[r2SCAN] ZnPd₃Zr₂ (P4mm): mean ε2 over 800–2500 nm (interband only, no Drude term) = 19